{"formula": "gallium monophosphide (GaP)", "sg": "F-43m", "case": "shear plane (111), shear direction [1-10], remaining stresses zero", "xc": "r2SCAN meta-GGA", "minimum Ga–P distance at maximum stress among atoms that are neighbors in the unstrained crystal [Å]": 2.33, "max. Ga-P interatomic distance at max. stress (zero-strain neighbor list) [Å]": 2.45}